First-principles data

[r2SCAN+rVV10] GeAs4Se8 (space group F-43m, no. 216): bulk modulus B = 40 GPa
[r2SCAN] Rh6YAs4 (space group P-6m2, no. 187): bulk modulus B = 194 GPa
[r2SCAN+rVV10] CsGaSe2O8 (space group P-3, no. 147): bulk modulus B = 32 GPa
[r2SCAN+U] CrMgSr2O6 (space group Fm-3m, no. 225): bulk modulus B = 148 GPa
[PBEsol] Zr3Sc8Cs3Se16 (space group R3m, no. 160): bulk modulus B = 54 GPa
[PBEsol] Th2KTe2Se (space group P-3m1, no. 164): bulk modulus B = 45 GPa
[r2SCAN] Zr2BiO2 (space group I4/mmm, no. 139): bulk modulus B = 142 GPa
[r2SCAN] In3Y2GdO9 (space group P6_3cm, no. 185): bulk modulus B = 157 GPa
[r2SCAN+U+rVV10] Cu3O5B (space group P2_1/c, no. 14): bulk modulus B = 99 GPa
[r2SCAN] TiBeN2 (space group P6_3mc, no. 186): bulk modulus B = 238 GPa
[r2SCAN] Zr3C2O2 (space group R-3m, no. 166): bulk modulus B = 224 GPa
[r2SCAN] Sn3PbIr2Ge2 (space group P2_1/c, no. 14): bulk modulus B = 78 GPa